Computed values

| Crystal | Space group | Case | Method | Remark | Result |
|---|---|---|---|---|---|
| hexagonal BN | - | substitutional Re impurity at the B site | r2SCAN+rVV10 | the spin is unsure | unpaired electron count at charge +2 2; unpaired electron count at charge +1 1; unpaired electron count at charge 0 0.0; unpaired electron count at charge -1 1; m_loc(Re), q = +2, PAW-sphere projection 1.50 Bohr magnetons; m_loc(Re), q = +1, PAW-sphere projection 0.77 Bohr magnetons |
| cuprite Cu2O | - | substitutional Co impurity at the Cu site | r²SCAN | - | unpaired electron count at charge +1 3; unpaired electron count at charge 0 2; m_loc(Co), q = +1, PAW-sphere projection 2.29 Bohr magnetons; m_loc(Co), q = 0, PAW-sphere projection 1.99 Bohr magnetons |
| rhombohedral YOF | R-3m | La on Y's site | r²SCAN | - | unpaired electron count at charge +3 1; unpaired electron count at charge +2 0.0; unpaired electron count at charge +1 1; unpaired electron count at charge 0 0.0; unpaired electron count at charge -1 1 |
| CaF2 | Fm-3m, No. 225 | substitutional As impurity at the Ca site | r²SCAN | - | unpaired electron count at charge -4 1 |
| YAl3N4 | Cm, No. 8 | Ru in an interstitial position, ordered alloy | r²SCAN | a lower state may be missing; the spin is unsure; the guest may have taken a host atom's site | unpaired electron count at charge +4 0.0 |
| zincblende GeSi | F-43m, No. 216 | substitutional Nb impurity at the Ge site | r²SCAN | the spin is unsure | unpaired electron count at charge +1 0.0; unpaired electron count at charge 0 1; unpaired electron count at charge -1 2; m_loc(Nb), q = 0, PAW-sphere projection 0.64 Bohr magnetons; m_loc(Nb), q = -1, PAW-sphere projection 1.11 Bohr magnetons |
| zincblende BP | F-43m, No. 216 | substitutional Sb impurity at the B site | r²SCAN | - | unpaired electron count at charge +2 0.0; unpaired electron count at charge +1 1; unpaired electron count at charge 0 0.0; m_loc(Sb), q = +1, PAW-sphere projection 0.04 Bohr magnetons |
| InAl7N8 | Cm, No. 8 | substitutional P impurity at the N site, ordered compound, not a random alloy, Wyckoff site 2a, 4 × Al at d_avg = 1.94 Å | r²SCAN | - | unpaired electron count at charge +6 0.0; unpaired electron count at charge +4 0.0; unpaired electron count at charge +3 1; unpaired electron count at charge +2 0.0; unpaired electron count at charge +1 1; unpaired electron count at charge 0 0.0 |
| α-Si3N4 | - | C in an interstitial position | r²SCAN | the spin is unsure; a lower state may be missing | unpaired electron count at charge +4 0.0; unpaired electron count at charge +2 0.0; unpaired electron count at charge +1 1; unpaired electron count at charge 0 0.0; unpaired electron count at charge -2 0.0; m_loc(C), q = +1, PAW-sphere projection 0.02 Bohr magnetons |
| Al7BN8 | Cm, No. 8 | O in an interstitial position, ordered alloy | r²SCAN | the spin is unsure; a lower state may be missing; the guest may have taken a host atom's site | unpaired electron count at charge +1 1; unpaired electron count at charge 0 0.0; m_loc(O), q = +1, PAW-sphere projection 0.01 Bohr magnetons |
| 2H-MoS2 | - | Al in an interstitial position | r2SCAN+rVV10 | the spin is unsure; a lower state may be missing | unpaired electron count at charge +3 0.0; unpaired electron count at charge +2 1; unpaired electron count at charge +1 0.0; m_loc(Al), q = +2, PAW-sphere projection 0.10 Bohr magnetons |
| zincblende GaP | - | substitutional Cr impurity at the Ga site | r²SCAN | - | unpaired electron count at charge +1 2; unpaired electron count at charge 0 3; unpaired electron count at charge -1 4; unpaired electron count at charge -2 5; m_loc(Cr), q = +1, PAW-sphere projection 2.33 Bohr magnetons; m_loc(Cr), q = 0, PAW-sphere projection 2.75 Bohr magnetons |
| w-AlN | - | substitutional Pt impurity at the Al site | r²SCAN | the spin is unsure | unpaired electron count at charge +3 0.0; unpaired electron count at charge +2 1; unpaired electron count at charge +1 2; unpaired electron count at charge 0 3; unpaired electron count at charge -1 2; unpaired electron count at charge -2 1 |
| LiNbO3-type LiTaO3 | - | Ar in an interstitial position | r²SCAN | the spin is unsure; a lower state may be missing; the guest may have taken a host atom's site | unpaired electron count at charge +4 0.0; unpaired electron count at charge +3 1; unpaired electron count at charge +2 0.0; unpaired electron count at charge 0 0.0; m_loc(Ar), q = +3, PAW-sphere projection 0.00 Bohr magnetons |
| C | Fd-3m, No. 227 | substitutional Bi | r²SCAN | - | unpaired electron count at charge +1 0.0; unpaired electron count at charge 0 1; unpaired electron count at charge -1 0.0; m_loc(Bi), q = 0, PAW-sphere projection 0.06 Bohr magnetons |
| HfZrO4 | P-1 | interstitial B, an ordered alloy | r²SCAN | the spin is unsure; a lower state may be missing | unpaired electron count at charge +3 0.0; unpaired electron count at charge +1 0.0; unpaired electron count at charge 0 1; unpaired electron count at charge -1 0.0; m_loc(B), q = 0, PAW-sphere projection 0.17 Bohr magnetons |